r2SCAN + spin-orbit coupling run on NbSeCl3 (P2/c) (remark: The undoped crystal's own electrons and holes change the coefficient by 10 μV/K or more up to 10¹⁹ per cm³ at 900 K, and the second set's often at heavier doping and lower temperature too. Those values hang on the gap, and on giving electrons and holes the same relaxation time. r2SCAN usually makes a gap too narrow. HSE06 gives these bands a gap of 1.81 eV) finished: undoped carriers of each sign (600 K) = 1.5e+16 per cm³, undoped carriers of each sign (900 K) = 9.3e+17 per cm³
HSE06 + spin-orbit coupling run on CuGa3As2Te2 (P-4m2) finished: undoped carriers of each sign (600 K) = 5.2e+15 per cm³, undoped carriers of each sign (900 K) = 1.8e+17 per cm³
HSE06 + spin-orbit coupling run on ZnWN2 (P63/mmc) finished: undoped carriers of each sign (600 K) = 7.4e+15 per cm³, undoped carriers of each sign (900 K) = 2.9e+17 per cm³
HSE06 + spin-orbit coupling run on La3RuI3 (P21/m) finished: undoped carriers of each sign (300 K) = 6e+18 per cm³, undoped carriers of each sign (600 K) = 5.9e+19 per cm³, undoped carriers of each sign (900 K) = 1.6e+20 per cm³
r2SCAN + spin-orbit coupling run on CuMg14AlO16 (P4/mmm) (remark: The undoped crystal's own electrons and holes change the coefficient by 10 μV/K or more up to 10¹⁹ per cm³ at 900 K, and the second set's often at heavier doping and lower temperature too. Those values, of which some even have their sign reversed, hang on the gap, and on giving electrons and holes the same relaxation time. r2SCAN usually makes a gap too narrow. HSE06 gives these bands a gap of 2.36 eV) finished: undoped carriers of each sign (600 K) = 1e+16 per cm³, undoped carriers of each sign (900 K) = 3.6e+17 per cm³
HSE06 + spin-orbit coupling run on BiZnO3 (R3) finished: undoped carriers of each sign (900 K) = 3.9e+16 per cm³
r2SCAN + spin-orbit coupling run on KYTe2 (R-3m) finished: undoped carriers of each sign (900 K) = 2.1e+16 per cm³
HSE06 + spin-orbit coupling run on Ca2AuN (Cmcm) finished: undoped carriers of each sign (300 K) = 8.7e+19 per cm³, undoped carriers of each sign (600 K) = 1.3e+20 per cm³, undoped carriers of each sign (900 K) = 2e+20 per cm³
r2SCAN + spin-orbit coupling run on Nb2Rh2InSb (I-42d) (remark: The undoped crystal's own electrons and holes change the coefficient by 10 μV/K or more up to 10¹⁸ per cm³ at 600 K and up to 10¹⁹ at 900 K, and the second set's often at heavier doping and lower temperature too. Those values hang on the gap, and on giving electrons and holes the same relaxation time. HSE06 gives these bands a gap of 0.82 eV) finished: undoped carriers of each sign (300 K) = 1.4e+15 per cm³, undoped carriers of each sign (600 K) = 4.5e+17 per cm³, undoped carriers of each sign (900 K) = 4.9e+18 per cm³
r2SCAN + spin-orbit coupling run on YRh3Si2 (P6/mmm) (remark: The undoped crystal's own electrons and holes change the coefficient by 10 μV/K or more up to 10²¹ per cm³ at 300 K, up to 10²¹ at 600 K and up to 10²¹ at 900 K, and the second set's often at heavier doping and lower temperature too. Those values, of which some even have their sign reversed, hang on the overlap, and on giving electrons and holes the same relaxation time. HSE06 gives these bands no gap) finished: undoped carriers of each sign (300 K) = 8.1e+21 per cm³, undoped carriers of each sign (600 K) = 8.1e+21 per cm³, undoped carriers of each sign (900 K) = 8.2e+21 per cm³
r2SCAN + spin-orbit coupling run on BaSrGaGeN (P21/m) (remark: The undoped crystal's own electrons and holes change the coefficient by 10 μV/K or more up to 10¹⁹ per cm³ at 300 K, up to 10²⁰ at 600 K and up to 10²⁰ at 900 K, and the second set's often at heavier doping and lower temperature too. Those values hang on the gap, and on giving electrons and holes the same relaxation time. r2SCAN usually makes a gap too narrow. HSE06 gives these bands a gap of 0.37 eV) finished: undoped carriers of each sign (300 K) = 2.7e+18 per cm³, undoped carriers of each sign (600 K) = 2.1e+19 per cm³, undoped carriers of each sign (900 K) = 5.3e+19 per cm³
r2SCAN + spin-orbit coupling run on ZrRu3C (Pm-3m) (remark: The undoped crystal's own electrons and holes change the coefficient by 10 μV/K or more up to 10²¹ per cm³ at 300 K, up to 10²¹ at 600 K and up to 10²¹ at 900 K, and the second set's often at heavier doping and lower temperature too. Those values hang on the overlap, and on giving electrons and holes the same relaxation time. r2SCAN can close a real gap. HSE06 gives these bands no gap) finished: undoped carriers of each sign (300 K) = 4.4e+21 per cm³, undoped carriers of each sign (600 K) = 4.5e+21 per cm³, undoped carriers of each sign (900 K) = 4.6e+21 per cm³
r2SCAN + spin-orbit coupling run on Bi2Se3 (bismuth selenide) (C2/m) (remark: The undoped crystal's own electrons and holes change the coefficient by 10 μV/K or more up to 10¹⁹ per cm³ at 600 K and up to 10²⁰ at 900 K, and the second set's often at heavier doping and lower temperature too. Those values, of which some even have their sign reversed, hang on the gap, and on giving electrons and holes the same relaxation time. r2SCAN usually makes a gap too narrow. HSE06 gives these bands a gap of 0.57 eV) finished: undoped carriers of each sign (300 K) = 9.3e+15 per cm³, undoped carriers of each sign (600 K) = 1.4e+18 per cm³, undoped carriers of each sign (900 K) = 9.9e+18 per cm³
HSE06 + spin-orbit coupling run on Al2GeTe4 (I-4) finished: undoped carriers of each sign (600 K) = 2.3e+16 per cm³, undoped carriers of each sign (900 K) = 7.3e+17 per cm³
HSE06 + spin-orbit coupling run on Y2S3 (yttrium sulfide) (Pnma) finished: undoped carriers of each sign (900 K) = 7.8e+15 per cm³
r2SCAN + spin-orbit coupling run on ZrAs2 (zirconium diarsenide) (Pnma) (remark: The undoped crystal's own electrons and holes change the coefficient by 10 μV/K or more up to 10²⁰ per cm³ at 300 K, up to 10²¹ at 600 K and up to 10²¹ at 900 K, and the second set's often at heavier doping and lower temperature too. Those values, of which some even have their sign reversed, hang on the overlap, and on giving electrons and holes the same relaxation time. r2SCAN can close a real gap. HSE06 gives these bands no gap) finished: undoped carriers of each sign (300 K) = 3.2e+20 per cm³, undoped carriers of each sign (600 K) = 3.8e+20 per cm³, undoped carriers of each sign (900 K) = 4.7e+20 per cm³
r2SCAN + spin-orbit coupling run on OsSi2 (osmium disilicide) (C2/m) (remark: The undoped crystal's own electrons and holes change the coefficient by 10 μV/K or more up to 10²⁰ per cm³ at 300 K, up to 10²⁰ at 600 K and up to 10²¹ at 900 K, and the second set's often at heavier doping and lower temperature too. Those values hang on the overlap, and on giving electrons and holes the same relaxation time. HSE06 gives these bands a gap of 0.24 eV) finished: undoped carriers of each sign (300 K) = 1.8e+20 per cm³, undoped carriers of each sign (600 K) = 2.5e+20 per cm³, undoped carriers of each sign (900 K) = 3.4e+20 per cm³
HSE06 + spin-orbit coupling run on Cd2SeS (P3m1) finished: undoped carriers of each sign (900 K) = 9.5e+14 per cm³
r2SCAN + spin-orbit coupling run on SrLa4ON4 (I4/m) (remark: The undoped crystal's own electrons and holes change the coefficient by 10 μV/K or more up to 10¹⁸ per cm³ at 600 K and up to 10¹⁹ at 900 K, and the second set's often at heavier doping and lower temperature too. Those values, of which some even have their sign reversed, hang on the gap, and on giving electrons and holes the same relaxation time. r2SCAN usually makes a gap too narrow. HSE06 gives these bands a gap of 1.31 eV) finished: undoped carriers of each sign (600 K) = 1.2e+17 per cm³, undoped carriers of each sign (900 K) = 2.7e+18 per cm³
HSE06 + spin-orbit coupling run on Y4C7 (P21/c) finished: undoped carriers of each sign (300 K) = 1.6e+16 per cm³, undoped carriers of each sign (600 K) = 1.1e+18 per cm³, undoped carriers of each sign (900 K) = 6.2e+18 per cm³
r2SCAN + spin-orbit coupling run on Ag3SbSe4 (I-42m) (remark: The undoped crystal's own electrons and holes change the coefficient by 10 μV/K or more up to 10¹⁹ per cm³ at 300 K, up to 10²⁰ at 600 K and up to 10²⁰ at 900 K, and the second set's often at heavier doping and lower temperature too. Those values, of which some even have their sign reversed, hang on the gap, and on giving electrons and holes the same relaxation time. r2SCAN can close a real gap. HSE06 gives these bands a gap of 0.45 eV) finished: undoped carriers of each sign (300 K) = 1.4e+18 per cm³, undoped carriers of each sign (600 K) = 7.4e+18 per cm³, undoped carriers of each sign (900 K) = 2.7e+19 per cm³
HSE06 + spin-orbit coupling run on B32 lithium aluminide finished: undoped carriers of each sign (300 K) = 4e+20 per cm³, undoped carriers of each sign (600 K) = 4.6e+20 per cm³, undoped carriers of each sign (900 K) = 5.4e+20 per cm³
HSE06 + spin-orbit coupling run on Sr3LaP3 (P213) finished: undoped carriers of each sign (900 K) = 2.6e+15 per cm³
HSE06 + spin-orbit coupling run on Sr2Zn2O2TeSe (P3m1) finished: undoped carriers of each sign (900 K) = 9.6e+14 per cm³
HSE06 + spin-orbit coupling run on Sr3As4 (Fdd2) finished: undoped carriers of each sign (600 K) = 2.2e+15 per cm³, undoped carriers of each sign (900 K) = 1.9e+17 per cm³
HSE06 + spin-orbit coupling run on Bi4GeTe7 (P-3m1) finished: undoped carriers of each sign (300 K) = 1.4e+18 per cm³, undoped carriers of each sign (600 K) = 8.3e+18 per cm³, undoped carriers of each sign (900 K) = 2.6e+19 per cm³
r2SCAN + spin-orbit coupling run on ordered Hg0.75Zn0.25S (P-43m) (remark: The undoped crystal's own electrons and holes change the coefficient by 10 μV/K or more up to 10¹⁹ per cm³ at 600 K and up to 10¹⁹ at 900 K, and the second set's often at heavier doping and lower temperature too. Those values, of which some even have their sign reversed, hang on the gap, and on giving electrons and holes the same relaxation time. r2SCAN usually makes a gap too narrow. HSE06 gives these bands a gap of 1.04 eV) finished: undoped carriers of each sign (300 K) = 1.9e+15 per cm³, undoped carriers of each sign (600 K) = 3.1e+17 per cm³, undoped carriers of each sign (900 K) = 2.3e+18 per cm³
HSE06 + spin-orbit coupling run on KPt2Se3 (R-3m) finished: undoped carriers of each sign (900 K) = 2.3e+16 per cm³
HSE06 + spin-orbit coupling run on Bi2Sb2S3 (R-3m) finished: undoped carriers of each sign (300 K) = 1.9e+17 per cm³, undoped carriers of each sign (600 K) = 6.1e+18 per cm³, undoped carriers of each sign (900 K) = 3.1e+19 per cm³
HSE06 + spin-orbit coupling run on Cu2ZnSiSe4 (Pmn21) finished: undoped carriers of each sign (900 K) = 8.7e+14 per cm³
HSE06 + spin-orbit coupling run on Pb2Bi2Se5 (P-3m1) finished: undoped carriers of each sign (300 K) = 8e+15 per cm³, undoped carriers of each sign (600 K) = 7.7e+17 per cm³, undoped carriers of each sign (900 K) = 5.8e+18 per cm³
r2SCAN + spin-orbit coupling run on YIrSi3 (I4mm) (remark: The undoped crystal's own electrons and holes change the coefficient by 10 μV/K or more up to 10²¹ per cm³ at 300 K, up to 10²¹ at 600 K and up to 10²¹ at 900 K, and the second set's often at heavier doping and lower temperature too. Those values hang on the overlap, and on giving electrons and holes the same relaxation time. HSE06 gives these bands no gap) finished: undoped carriers of each sign (300 K) = 3.4e+21 per cm³, undoped carriers of each sign (600 K) = 3.4e+21 per cm³, undoped carriers of each sign (900 K) = 3.5e+21 per cm³